We ran RPBE on an O vacancy near the interface of amorphous SiO₂ on single-layer MoS₂ (2.5 Å into the amorphous SiO2 from interface 1, total charge 0, reaction: Si-Si + NH3 → Si-NH2 + H-Si) (remark: one path at one site in one model; not checked against measurements) and found that its EIS relative to neutral site + NH₃(g) is -0.51 eV, its ΔETS vs. neutral site + NH₃(g) is 1.10 eV and its EFS relative to neutral site + NH₃(g) is -1.38 eV.